Calculated properties

BaCa3Se4 [Cmmm] (on the lattice of BaCa3S4) was studied in DSH, where its theoretical band gap equals 3.07 eV.

Experiment gives unstrained ZnAs2 (P21/c) a band gap of 0.9 eV (298 K). Within SCAN+rVV10, ZnAs2 [Pna21] (on the lattice of ZnP2) is found to have a theoretical band gap of 1.08 eV.

Ta2Nb2AsP3 [Pmm2] was studied in r2SCAN, where its theoretical band gap equals 0.00 eV.

Within HSE06, PtCd2 [Fm-3m] is found to have a theoretical band gap of 0.00 eV.

Experiment gives WO3 (P21/c) a band gap of 2.6 eV (n-type). WO3 [P-42_1m] (-0.75% biaxial strain in the (001) plane) was studied in B3LYP, where its theoretical band gap equals 2.71 eV.

MgCuP [P4/nmm] was studied in HSE06, where its theoretical band gap equals 0.67 eV.

SrAuAs [P6_3/mmc] was studied in LDA, where its theoretical band gap equals 0.00 eV.

Within HSE06+D3, NaH2N [P-421m] (-1.5% biaxial strain in the (001) plane, other dimensions held) is found to have a theoretical band gap of 4.17 eV.

BaZrSb2O8 [P-3m1] was studied in HSE06, where its theoretical band gap equals 4.44 eV.

Within HISS, Ta2WNbC2 [Pm] is found to have a theoretical band gap of 0.00 eV.

TaW4N5 [Amm2] was studied in HSE06, where its theoretical band gap equals 0.00 eV.

Within LAK, AuPd [I4_1/amd] (on the lattice of PtPd) is found to have a theoretical band gap of 0.00 eV.

Within LDA, MgCu6In [P-6m2] is found to have a theoretical band gap of 0.00 eV.

Within PBEsol, B3N2P [Imm2] (-0.5% biaxial strain in the (100) plane) is found to have a theoretical band gap of 0.51 eV.

Within HSE06, Be2SnPbSb4 [I-4] is found to have a theoretical band gap of 0.00 eV.

Within HISS, Ba4Ag2AsP [P2/m] is found to have a theoretical band gap of 1.26 eV.

Within TASK, BaBeSbH [P3m1] is found to have a theoretical band gap of 2.17 eV.

Within PBEsol0, HfZr4S3Se7 [P3m1] (+2% uniaxial strain along [11-20]) is found to have a theoretical band gap of 1.61 eV.

Within HISS, Pt4AgCu5 [Pmmm] is found to have a theoretical band gap of 0.00 eV.

Hf2AlN MAX phase was studied in r2SCAN+SOC, where its theoretical band gap equals 0.00 eV.

Within HSE06, Na2MgHgF6 [R3] (+1% uniaxial strain along [1-100], other dimensions held) is found to have a theoretical band gap of 5.00 eV.

Within HSE06, LaLu3Se4F4 [Imm2] is found to have a theoretical band gap of 2.80 eV.

Experimentally, unstrained ZnIn2Se4 (defect chalcopyrite, I-4) has a band gap of 1.82 eV (298 K). ZnIn2Se4 [P-42m] (+2% biaxial strain in the (001) plane) was studied in HSE06, where its theoretical band gap equals 1.73 eV.

Within SOGGA, Ta3Nb3Pt2 [Pmm2] is found to have a theoretical band gap of 0.00 eV.